{"compound": "SnPtS4", "space_group": "P-3m1", "method": "HSE06+D3(BJ)", "calculated band gap [eV]": 1.63}
{"compound": "Sr2AgMg", "space_group": "Amm2", "method": "r2SCAN meta-GGA", "formation energy [eV per atom]": -0.14}
{"compound": "ZrMoSe3Te", "space_group": "P3m1", "method": "HSE06 hybrid DFT", "remark": "doubtful: it includes the strain energy of another functional's geometry", "formation energy [eV per atom]": -0.82}
{"compound": "ordered NaTlSe2.5S0.5", "space_group": "Cm", "method": "TASK", "electron effective mass [electron masses]": 1.04}